First-principles data

K [Im-3m, No. 229], +1% biaxial strain in the (001) plane | DFT (r2SCAN) | density: 0.844 g/cm3 | mean distance to the closest neighbouring atom: 4.641 Å | minimum distance from K to its nearest neighbors: 4.641 Å | longest K bond length in the first coordination shell: 4.641 Å | strain perpendicular to the (001) plane: -1.342 %; vs experiment: unstrained K (bcc, Im-3m): density = 0.856 g/cm³ (291 K)